Calculated properties

With binary-encounter-Bethe (BEB) theory on Hartree-Fock orbitals with an ωB97M-V threshold, we obtain for gaseous Lu(OH) (name: hydroxolutetium) (remark: not checked against measurements; Hartree-Fock's electronic state may differ from DFT's) an ionization rate constant K_iz for Maxwellian electrons at T_e = 2 eV of 1.6e-15 m³/s, an ionization rate constant K_iz for Maxwellian electrons at T_e = 3 eV of 6.5e-15 m³/s, an ionization rate constant K_iz for Maxwellian electrons at T_e = 5 eV of 2.3e-14 m³/s and an ionization rate constant K_iz for Maxwellian electrons at T_e = 10 eV of 7.4e-14 m³/s.

With binary-encounter-Bethe (BEB) theory on Hartree-Fock orbitals with an ωB97M-V threshold, we obtain for gaseous NiCl2(NCMe) (name: (acetonitrile)dichloronickel) (remark: not checked against measurements; Hartree-Fock's electronic state may differ from DFT's) an ionization rate constant K_iz for Maxwellian electrons at T_e = 2 eV of 3.1e-16 m³/s, an ionization rate constant K_iz for Maxwellian electrons at T_e = 3 eV of 2.8e-15 m³/s, an ionization rate constant K_iz for Maxwellian electrons at T_e = 5 eV of 1.9e-14 m³/s and an ionization rate constant K_iz for Maxwellian electrons at T_e = 10 eV of 9.9e-14 m³/s.

With binary-encounter-Bethe (BEB) theory on Hartree-Fock orbitals with an ωB97M-V threshold, we obtain for gaseous Si(nPr)Cl (name: chloro(propyl)silicon) (remark: not checked against measurements) an ionization rate constant K_iz for Maxwellian electrons at T_e = 2 eV of 5e-16 m³/s, an ionization rate constant K_iz for Maxwellian electrons at T_e = 3 eV of 3.5e-15 m³/s, an ionization rate constant K_iz for Maxwellian electrons at T_e = 5 eV of 2.1e-14 m³/s and an ionization rate constant K_iz for Maxwellian electrons at T_e = 10 eV of 1.1e-13 m³/s.

Calculations on gaseous Fe(CO)4(CNMe) (name: tetracarbonyl(methyl isocyanide)iron) with binary-encounter-Bethe (BEB) theory on Hartree-Fock orbitals with an ωB97M-V threshold (remark: not checked against measurements; its ionization threshold is unsure; Hartree-Fock's electronic state may differ from DFT's) yield an ionization rate constant K_iz for Maxwellian electrons at T_e = 2 eV of 6.2e-16 m³/s, an ionization rate constant K_iz for Maxwellian electrons at T_e = 3 eV of 3.4e-15 m³/s, an ionization rate constant K_iz for Maxwellian electrons at T_e = 5 eV of 1.9e-14 m³/s and an ionization rate constant K_iz for Maxwellian electrons at T_e = 10 eV of 1e-13 m³/s.

With binary-encounter-Bethe (BEB) theory on Hartree-Fock orbitals with an ωB97M-V threshold, we obtain for gaseous Zn(NH2) (name: amidozinc) (remark: not checked against measurements) an ionization rate constant K_iz for Maxwellian electrons at T_e = 2 eV of 4e-16 m³/s, an ionization rate constant K_iz for Maxwellian electrons at T_e = 3 eV of 2.3e-15 m³/s, an ionization rate constant K_iz for Maxwellian electrons at T_e = 5 eV of 1.1e-14 m³/s and an ionization rate constant K_iz for Maxwellian electrons at T_e = 10 eV of 4.7e-14 m³/s.

Calculations on gaseous SiI(OMe)3 (name: iodotrimethoxysilane) with binary-encounter-Bethe (BEB) theory on Hartree-Fock orbitals with an ωB97M-V threshold (remark: not checked against measurements) yield an ionization rate constant K_iz for Maxwellian electrons at T_e = 2 eV of 5.8e-16 m³/s, an ionization rate constant K_iz for Maxwellian electrons at T_e = 3 eV of 4.4e-15 m³/s, an ionization rate constant K_iz for Maxwellian electrons at T_e = 5 eV of 2.7e-14 m³/s and an ionization rate constant K_iz for Maxwellian electrons at T_e = 10 eV of 1.3e-13 m³/s.

With binary-encounter-Bethe (BEB) theory on Hartree-Fock orbitals with an ωB97M-V threshold, we obtain for gaseous Li(dmae) (name: (2-dimethylaminoethoxo)lithium) (remark: not checked against measurements) an ionization rate constant K_iz for Maxwellian electrons at T_e = 2 eV of 6.4e-16 m³/s, an ionization rate constant K_iz for Maxwellian electrons at T_e = 3 eV of 4e-15 m³/s, an ionization rate constant K_iz for Maxwellian electrons at T_e = 5 eV of 2.2e-14 m³/s and an ionization rate constant K_iz for Maxwellian electrons at T_e = 10 eV of 1.1e-13 m³/s.

With binary-encounter-Bethe (BEB) theory on Hartree-Fock orbitals with an ωB97M-V threshold, we obtain for gaseous Ni(CO)2 (name: dicarbonylnickel) (remark: not checked against measurements; its ionization threshold is unsure; Hartree-Fock's electronic state may differ from DFT's) an ionization rate constant K_iz for Maxwellian electrons at T_e = 2 eV of 2.4e-16 m³/s, an ionization rate constant K_iz for Maxwellian electrons at T_e = 3 eV of 1.5e-15 m³/s, an ionization rate constant K_iz for Maxwellian electrons at T_e = 5 eV of 8.7e-15 m³/s and an ionization rate constant K_iz for Maxwellian electrons at T_e = 10 eV of 4.7e-14 m³/s.